DFT results

Crystal & Symmetry & Method & Result \\
\hline
Mg$_{14}$FeAlO$_{16}$ & Pmmm & r²SCAN+U & heat of formation -2.90 eV/atom \\
Ba$_{3}$Rh$_{2}$H$_{12}$ & P-3m1 & r²SCAN shifted to the HSE06 gap & direct-transition absorption onset at α = 1 × 10⁴ cm⁻¹ 4.31 eV; theoretical onset energy in excess of the band gap E$_{g}$ 0.25 eV; direct-transition absorption onset at α = 10 × 10⁴ cm⁻¹ 4.66 eV; 589 nm absorption coefficient due to k-conserving transitions 0.00 per μm; theoretical maximum power conversion efficiency of a 0.5 μm thick solar cell from direct absorption 0.0 % \\
Y$_{3}$PdAl$_{5}$ & P-62m & r²SCAN & reflectivity at 450 nm 52 %; reflectivity at 550 nm 52 %; reflectivity at 633 nm 54 %; reflectivity at 650 nm 54 % \\
In$_{3}$K$_{2}$RbI$_{6}$ & C2/m, No. 12 & r²SCAN+rVV10 & heat of formation -1.06 eV/atom \\